DFT results

| Compound | Case | Theory | Remark | Result |
|---|---|---|---|---|
| reaction Ru(chd)(CO)3* → Ru(CO)3* + chd* on Ru(10-15) precovered with 11.8 H per nm² | 1.69 nm² cell, chd: 1,3-cyclohexadiene | rev-vdW-DF2 | this method missed its lab check on clean surfaces' barriers; DFT didn't follow the whole path | energy of the transition state relative to the gas-phase reactant -1.15 eV |
| reaction Rh(MeCp)(chd)* → Rh(cyclo[C(CH2)CHCHCHCH])(chd)* + H* on Rh(211) precovered with 1.7 (MeCp) per nm² | 1.78 nm² cell, chd: 1,3-cyclohexadiene | rev-vdW-DF2 | this method missed its lab check on clean surfaces' barriers; the layer has a lower arrangement that the search missed | energy of the transition state relative to the gas-phase reactant -1.98 eV; energy of the transition state less that on the clean surface, both relative to the gas 0.71 eV |
| CH3CH(CH3)OH* → CH3CH(CH3)O* + H* on Ir(111) already carrying 2.9 × 10¹⁴ PF3/cm² | in-plane cell area 1.03 nm² | rev-vdW-DF2 | this method missed its lab check on clean surfaces' barriers; any barrier to entering the layer is left out | energy of the transition state relative to the gas-phase reactant -0.20 eV |
| dissociation of adsorbed Mo((CH3)3CN)2Cl2 into Mo((CH3)3CN)Cl2* plus (CH3)3CN* on molybdenum ((110) facet) preloaded with 11.4 Si per square nanometre | in-plane cell area 1.75 nm² | optB88-vdW//rev-vdW-DF2 | the same calculation in rev-vdW-DF2 missed its lab check on clean surfaces' barriers; the barrier may be too high, as the path starts above the reactants' lowest state; the surface itself rearranges | energy of the transition state relative to the gas-phase reactant -1.63 eV |